First-principles data

crystal & space group & case & measured & method & remark & theoretical band gap [eV] \\
\hline
Ba$_2$IrRhNb$_2$F$_2$ & P-4m2, No. 115 & - & - & r²SCAN & - & 0.00 \\
Ga2AlPSe3 & Cm & - & - & GW (G0W0@r2SCAN) & - & 1.91 \\
AuCuIn$_2$Bi$_4$ & P3m1, No. 156 & +1% biaxial (0001) strain at constant perpendicular cell length & - & GGA-PBEsol & - & 0.00 \\
NiBiNO & P4/nmm, No. 129 & external pressure of 12 GPa & - & N12 & - & 0.00 \\
Cs$_4$AuH$_3$ & Fmmm, No. 69 & chemically ordered, Fmmm & - & GW (G0W0@r2SCAN) & - & 3.69 \\
C$_6$H$_{18}$Br$_2$N$_2$Pd & C2/m, No. 12 & constrained to the C$_6$H$_{18}$Cl$_2$N$_2$Pd lattice & - & HSE & - & 3.52 \\
AlB2-type ZrB$_2$ & - & ε_[0001] = +2%, uniaxial & - & r²SCAN & - & 0.00 \\
NaCdCl3 & R-3 & - & - & HSE & - & 5.27 \\
Hf$_3$Al & Pm-3n, No. 223 & - & - & HISS & - & 0.00 \\
WIrNi$_4$ & F-43m, No. 216 & biaxial ε$_∥$ = -0.5%, (001) plane & - & OFR2 & - & 0.00 \\
TaSiGe & P3112 & -2.4% uniaxial strain along [0001], other dimensions held & unstrained TaSiGe (phase not stated): band gap 0 eV (metallic, no gap) & r²SCAN & - & 0.00 \\
ordered MgHf$_{0.5}$Ti$_{0.5}$N$_2$ & P-1, No. 2 & chemically ordered, P2/m & - & HSE & doubtful: the cells may differ in a second way, such as a distortion that only some of them made, so their differences needn't come from the stated change & 1.60 \\